Computed values

As5GaIn5P [P3m1], neutral As-on-In antisite defect (site 5 of 5), 36-atom simulation cell by r2SCAN -> computed gap between the highest occupied and lowest unoccupied levels 0.000 eV